Simulation summary

InGaP2 (space group No. 26); HSE06 hybrid DFT; energy of formation: -0.40 eV per atom
Cs2C14Te3 (space group No. 2); r²SCAN+rVV10; shear modulus: 39 GPa; Young's modulus: 96 GPa